Calculated properties

Formula	Space group	Method	Remark	Formation enthalpy [eV per atom]
orthorhombic Al<sub>2</sub>CaTe<sub>2</sub>Se<sub>2</sub>	Pnc2	DFT-LDA	doubtful: it includes the strain energy of another functional's geometry	-0.95
KGaO2	I-42d	mBEEF	-	-2.09
trigonal B<sub>4</sub>P<sub>3</sub>Sb	P3m1	DFT-LDA	-	-0.11
rhombohedral AlScCO	R-3m	SevenNet-0 (machine-learned potential)	-	-1.74
hexagonal AlPdTi	P6<sub>3</sub>/mmc	HSE	-	-0.77
orthorhombic Mo<sub>2</sub>Ta<sub>2</sub>CN	Imm2	GGA-PBEsol	-	-0.53
cubic Mg<sub>2</sub>AuHf	F-43m	SCAN	-	-0.37
triclinic Al<sub>2</sub>CdSe<sub>3</sub>Te	P1	BEEF-vdW	-	-0.73
orthorhombic MgHN	Ama2	vdW-DF3-opt1	-	-0.76
tetragonal AuRhNb	I4mm	AM05	doubtful: it includes the strain energy of another functional's geometry	-0.32
monoclinic In<sub>2</sub>Sr<sub>2</sub>O<sub>5</sub>	C2/m	GGA-PBEsol	-	-2.14
monoclinic ordered Ba<sub>0.375</sub>Sr<sub>0.625</sub>Ge<sub>2</sub>	Pm	GGA-PBEsol	-	-0.51